Calculated properties

Crystal, System, Functional, Remark, Result
a-SiO2 with a surface OH coverage of 4.1 per nm², "GeH4 adsorbed, in-plane cell area 1.45 nm²", r²SCAN+rVV10, one patch of a glass that a learned potential made; the reference surface relaxed to a lower form; the slab has a lower form, "change in surface dipole moment per simulation cell upon adsorption (positive when its positive end faces outward) -0.05 e Å; ΔZPE for adsorption 0.04 eV; harmonic entropy change of adsorption, ΔS_ads(250 °C, 1 bar) -116 J/(mol K)"
"amorphous WO3 slab with a surface OH density of 4.1 per nm², modeling the native oxide on tungsten", "trimethoxy(propyl)silane adsorbed, in-plane cell area 1.46 nm²", r²SCAN+rVV10, one patch of a glass that a learned potential made, "change in surface dipole moment per simulation cell upon adsorption (positive when its positive end faces outward) 0.64 e Å; ΔZPE for adsorption 0.07 eV; harmonic entropy change of adsorption, ΔS_ads(250 °C, 1 bar) -227 J/(mol K)"
β-Si3N4(0001) with surface group densities of 6.0 nm⁻² (OH) and 6.0 nm⁻² (NH), "Hf(NO3)4 adsorbed, in-plane cell area 1.50 nm²", r²SCAN+rVV10, includes a surface proton's move; the slab has a lower form, "change in surface dipole moment per simulation cell upon adsorption (positive when its positive end faces outward) -0.04 e Å; ΔZPE for adsorption 0.05 eV; harmonic entropy change of adsorption, ΔS_ads(250 °C, 1 bar) -217 J/(mol K)"
"TiN(111), with a full layer of O in the places of the next N, and H on one O in three", "dichlorobis(cyclopentadienyl)hafnium adsorbed, 0.93 nm² cell", r²SCAN+rVV10, -, "change in surface dipole moment per simulation cell upon adsorption (positive when its positive end faces outward) -0.19 e Å; ΔWF upon adsorption 0.37 eV; ΔZPE for adsorption 0.03 eV; harmonic entropy change of adsorption, ΔS_ads(250 °C, 1 bar) -193 J/(mol K)"
bare Ru(0001) slab, "NH3 adsorbed on a full inhibitor layer of butanethiol (bound by BuSH → C4H9S* + ½ H2; 5.7 per nm²), in-plane cell area 1.57 nm²", r²SCAN+rVV10, includes a rearrangement of the surface, "change in surface dipole moment per simulation cell upon adsorption (positive when its positive end faces outward) 0.18 e Å; ΔWF upon adsorption -0.23 eV; ΔZPE for adsorption 0.13 eV; harmonic entropy change of adsorption, ΔS_ads(250 °C, 1 bar) -156 J/(mol K)"
AlN(0001) surface terminated by NH2 on three quarters of the top Al and by NH3 on the remaining quarter, "tetraisopropoxohafnium adsorbed, in-plane cell area 1.00 nm²", r²SCAN+rVV10, crowded by its periodic images; the polar slab has an unscreened field, "change in surface dipole moment per simulation cell upon adsorption (positive when its positive end faces outward) -0.02 e Å; ΔZPE for adsorption 0.06 eV; harmonic entropy change of adsorption, ΔS_ads(250 °C, 1 bar) -248 J/(mol K)"
a-Al2O3 (7.2 OH/nm²) after the reaction O-H* + Ru(EtCp)2 → O-Ru(EtCp)* + EtCpH, "H2 adsorbed, in-plane cell area 1.11 nm²", r²SCAN+rVV10, one patch of a glass that a learned potential made; the adsorbed molecule has a nearly broken bond; the slab has a lower form, "change in surface dipole moment per simulation cell upon adsorption (positive when its positive end faces outward) 0.21 e Å; ΔZPE for adsorption 0.17 eV; harmonic entropy change of adsorption, ΔS_ads(250 °C, 1 bar) -128 J/(mol K)"
bare Cu(111) slab, "MoF6 adsorbed, in-plane cell area 0.88 nm²", r²SCAN+rVV10, -, "change in surface dipole moment per simulation cell upon adsorption (positive when its positive end faces outward) -0.48 e Å; ΔWF upon adsorption 1.00 eV; ΔZPE for adsorption -0.03 eV; harmonic entropy change of adsorption, ΔS_ads(250 °C, 1 bar) -143 J/(mol K)"